Calculated properties

Task: estimate the SevenNet-0 (machine-learned potential) result for B5N4As (space group Imm2).
Answer: incompressibility 271 GPa

Task: estimate the PET-MAD-S 1.6 (machine-learned potential) result for AuPd2Ca3 (space group #123).
Answer: incompressibility 59 GPa